Computed values

Formula  Functional  Remark  Optical dielectric constant  Static dielectric constant
amorphous Hf88Al12 oxynitride with 41% N  r2SCAN+rVV10  a learned potential made the glass  5.51  24.4
amorphous 66.7La2O3·21.7ZrO2·11.7HfO2  r2SCAN+rVV10  a learned potential made the glass  4.38  27.3
amorphous 72.3ZnO·21.3WO3·6.4In2O3  r2SCAN+rVV10  a learned potential made the glass  4.04  14.2
amorphous Zn55Ga28Zr17 oxide  r2SCAN+rVV10  a learned potential made the glass  4.05  14.8
amorphous 55Al2O3·23.3SiO2·21.7CaO  r2SCAN+rVV10  a learned potential made the glass  2.72  8.56
amorphous 79.3SiO2·11.7B2O3·8.9CaO  r2SCAN+rVV10  a learned potential made the glass; the cells have voids  2.22  4.51
amorphous 67.5ZrO2·24.5Al2O3·7.9La2O3  r2SCAN+rVV10  a learned potential made the glass  3.97  17.6
amorphous Lu48Zr45Ta7 oxide  r2SCAN+rVV10  a learned potential made the glass  4.22  19.5
a-Si0.68Ca0.32O1.16N0.347  r2SCAN+rVV10  a learned potential made the glass  2.85  8.42
amorphous Si74B14Al12 oxide  r2SCAN+rVV10  a learned potential made the glass  2.22  4.18
amorphous 39.2GeO2·34.2SiO2·14.6B2O3·12P2O5  r2SCAN+rVV10  a learned potential made the glass; the cells have voids  2.35  4.78
amorphous 93SiO2·7K2O  r2SCAN+rVV10  a learned potential made the glass  2.13  4.74
a-Si0.92B0.08O0.107N1.235  r2SCAN+rVV10  a learned potential made the glass  3.99  7.93
amorphous As36Se64  r2SCAN+rVV10  a learned potential made the glass  7.88  10.6
amorphous Hf82Zr10La8 oxynitride with 42% N  r2SCAN+rVV10  a learned potential made the glass  5.79  25.4
amorphous 33.6Al2O3·30.3B2O3·36.1MgO  r2SCAN+rVV10  a learned potential made the glass  2.56  7.18
amorphous 90.7HfO2·9.3Ta2O5  r2SCAN+rVV10  a learned potential made the glass  4.42  19.3
amorphous 71SiO2·14.8B2O3·14.2Al2O3  r2SCAN+rVV10  a learned potential made the glass; the cells have voids  2.19  4.42
amorphous 57ZnO·18.3HfO2·17.2SnO2·7.5In2O3  r2SCAN+rVV10  a learned potential made the glass  4.28  16.7
amorphous Si67La33 oxide  r2SCAN+rVV10  a learned potential made the glass  2.92  10.4
amorphous Si67Ti20Li13 oxide  r2SCAN+rVV10  a learned potential made the glass  2.63  6.16
a-Ge32As29Se39  r2SCAN+rVV10  a learned potential made the glass  10.7  15.7
a-Hf0.57Al0.43O1.276N0.339  r2SCAN+rVV10  a learned potential made the glass  4.29  17.7
amorphous 74.3HfO2·13.8Nb2O5·6Sc2O3·6ZrO2  r2SCAN+rVV10  a learned potential made the glass  4.45  19.7
amorphous 58TiO2·37HfO2·5GeO2  r2SCAN+rVV10  a learned potential made the glass  4.92  22.6
a-Si0.7Ba0.2Y0.1O1.361N0.259  r2SCAN+rVV10  a learned potential made the glass  2.86  8.54
amorphous 71.8HfO2·28.2La2O3  r2SCAN+rVV10  a learned potential made the glass  4.28  23.7
amorphous 34.8Nb2O5·43.5HfO2·10.1Ta2O5·11.6TiO2  r2SCAN+rVV10  a learned potential made the glass  4.40  21.3
amorphous 49.7ZrO2·32.8TiO2·11.6HfO2·5.8Y2O3  r2SCAN+rVV10  a learned potential made the glass  4.75  23.7
amorphous 78GeO2·22PbO  r2SCAN+rVV10  a learned potential made the glass  3.17  9.40
a-In10Ge8As50Se32  r2SCAN+rVV10  a learned potential made the glass  11.7  18.0
amorphous 50Nb2O5·27La2O3·23Al2O3  r2SCAN+rVV10  a learned potential made the glass  4.21  20.6